DFT results

Within r2SCAN+D3(BJ), CaCuSb [P63/mmc, hexagonal] (on the lattice of CaCuAs) is found to have an electronic density of states near the Fermi level (within about 0.2 eV) of 0.193 states/eV per atom.
Within r2SCAN+SOC, Sr4ZnIn [P4/mmm, tetragonal] is found to have an electronic density of states near the Fermi level (within about 0.2 eV) of 0.766 states/eV per atom.
Within HSE12s, niobium(II) oxide (NbO) [Pm-3m, cubic] (+1% uniaxial strain along [111]) is found to have an electronic density of states near the Fermi level (within about 0.2 eV) of 0.215 states/eV per atom, an energy relative to the unstrained structure of 1.388 meV/atom and a uniaxial normal stress (compression negative) of 3.671 GPa.
BaZnCu [P-6m2] (on the lattice of BaAuCu) was studied in DFT (PBEsol), where its electronic density of states near the Fermi level (within about 0.2 eV) equals 0.654 states/eV per atom, its mean Fermi speed equals 5.441 10⁵ m/s, its polarization-averaged intraband plasma energy equals 5.013 eV, its Drude plasma frequency for light polarized in the basal plane equals 5.353 eV, its direction-averaged ρλ equals 12.79 10⁻¹⁶ Ω m² and its ρλ perpendicular to the c-axis equals 11.78 10⁻¹⁶ Ω m².
CrZrWN3 [P3m1, trigonal] was studied in r2SCAN meta-GGA, where its electronic density of states near the Fermi level (within about 0.2 eV) equals 0.432 states/eV per atom.
Sr2Ru4Si2AsP [Amm2, orthorhombic] (-3% uniaxial strain along [010], other dimensions held) was studied in optB88-vdW, where its electronic density of states near the Fermi level (within about 0.2 eV) equals 0.456 states/eV per atom.
Within PBEsol+SOC, Mn3Pb [P63/mmc, hexagonal] is found to have an electronic density of states near the Fermi level (within about 0.2 eV) of 1.042 states/eV per atom, a largest single-site spin moment (m_max) of 3.539 Bohr magnetons and a maximum absolute site-resolved orbital moment m_orb of 0.020 Bohr magnetons.
Within HSE06 hybrid DFT, RhAg2Zn4 [I4/mmm, tetragonal] is found to have an electronic density of states near the Fermi level (within about 0.2 eV) of 0.241 states/eV per atom.